Calculated properties

RPA@r2SCAN gives trigonal MgZnO2 (P3m1) a formation energy per atom of -2.35 eV/atom.
r2SCAN meta-GGA gives BaPt2 (Fd-3m) a formation energy per atom of -0.86 eV/atom.